* glassy InGaZnO4, Zn atom (with a share of the trapped electrons; neighbours O at 1.99, 2.04, 2.04 and 2.19 Å; nearest metal In at 2.67 Å; 2.19 Å from the defect) at an O vacancy holding one H (charge -1; as H on metal; the missing O was bonded to 2 In, 1 Ga and 1 Zn; nearest metals In at 2.1 Å, Ga at 2.1 Å, Zn at 2.2 Å, In at 2.3 Å and Zn at 3.3 Å): LAK on r2SCAN geometries (remark: such values missed their lab check; a learned potential made the glass; it may ionize in a larger cell; metals trap two of the electrons, and in HSE06 such forms are almost never as stable as charge +1) ⁶⁷Zn quadrupolar coupling constant C_Q 9.7 MHz, quadrupolar asymmetry parameter ηQ 0.45
* amorphous Ga-Zn-O with Ga:Zn = 1:5, Zn atom (bonded to 4 O at 1.91 to 2.05 Å), defect-free, melt-quenched sample 1: r2SCAN with semicore states (remark: such values missed their lab check; a learned potential made the glass; the sign means little, as η is near 1) ⁶⁷Zn quadrupolar coupling constant C_Q 23.2 MHz
* amorphous In-Ga-Zn oxide (In:Ga:Zn = 1:3:6), Zn atom (bonded to 4 O; 3.35 Å from the defect) at an O vacancy (charge +2; the missing O was bonded to 1 Ga and 3 Zn; nearest metals Zn at 2.1 Å, Zn at 2.4 Å, Ga at 2.5 Å, Ga at 2.9 Å and Zn at 3.2 Å): DFT-r2SCAN (remark: such values missed their lab check; a learned potential made the glass; the structure isn't a minimum in HSE06; includes a lasting rearrangement of the glass) ⁶⁷Zn quadrupolar coupling constant C_Q 29.0 MHz, quadrupolar asymmetry parameter ηQ 0.73
* amorphous In-Zn-O with In:Zn = 1:1, Zn atom (bonded to 4 O; to 5 O without the defect; 2.62 Å from the defect) at interstitial H (charge -1; as a hydroxyl; nearest metals Zn at 2.5 Å, Zn at 2.6 Å, Zn at 2.7 Å, In at 2.8 Å and Zn at 3.0 Å): LAK on r2SCAN geometries (remark: such values missed their lab check; a learned potential made the glass; it may ionize in a larger cell; metals trap two of the electrons, and in HSE06 such forms are almost never as stable as charge +1; includes a lasting rearrangement of the glass) ⁶⁷Zn quadrupolar coupling constant C_Q 36.3 MHz
* non-crystalline In–Ga–Zn oxide with [In]:[Ga]:[Zn] = 1:1:4, Zn atom (bonded to 4 O; 3.29 Å from the defect) at interstitial H (charge +1; as a hydroxyl; nearest metals Zn at 2.3 Å, Ga at 2.4 Å, Ga at 2.7 Å, Zn at 2.8 Å and Zn at 3.2 Å): HSE06 on r2SCAN geometries (remark: such values missed their lab check; a learned potential made the glass; includes a lasting rearrangement of the glass) ⁶⁷Zn quadrupolar coupling constant C_Q 39.8 MHz
* amorphous In-Ga-Zn oxide (In:Ga:Zn = 2:1:1), Zn atom (bonded to 4 O; 3.49 Å from the defect) at an O vacancy holding one H (charge +1; as H on metal; the missing O was bonded to 2 In and 2 Zn; nearest metals Zn at 1.8 Å, Zn at 2.0 Å, In at 2.3 Å, In at 2.6 Å and Ga at 3.4 Å): LAK on r2SCAN geometries (remark: such values missed their lab check; a learned potential made the glass) ⁶⁷Zn quadrupolar coupling constant C_Q 12.6 MHz
* amorphous In-Zn-O with In:Zn = 1:3, Zn atom (neighbours O at 1.94, 1.96 and 2.10 Å; H at 1.57 Å; nearest metal Zn at 2.82 Å; 1.57 Å from the defect) at an O vacancy holding one H (charge -1; as H on metal; the missing O was bonded to 1 In and 3 Zn; nearest metals In at 1.4 Å, Zn at 1.8 Å, Zn at 2.1 Å, Zn at 2.7 Å and Zn at 3.3 Å): DFT-r2SCAN (remark: such values missed their lab check; a learned potential made the glass; it may ionize in a larger cell; metals trap two of the electrons, and in HSE06 such forms are almost never as stable as charge +1; the sign means little, as η is near 1) ⁶⁷Zn quadrupolar coupling constant C_Q 26.1 MHz, quadrupolar asymmetry parameter ηQ 1
* non-crystalline In–Ga–Zn oxide with [In]:[Ga]:[Zn] = 1:2:1, Zn atom (bonded to 4 O; 3.72 Å from the defect) at interstitial H (charge +1; as a hydroxyl; nearest metals In at 2.5 Å, Ga at 2.5 Å, In at 2.6 Å, Ga at 3.0 Å and Ga at 3.0 Å): HSE06 on r2SCAN geometries (remark: such values missed their lab check; a learned potential made the glass; includes a lasting rearrangement of the glass) ⁶⁷Zn quadrupolar coupling constant C_Q 12.0 MHz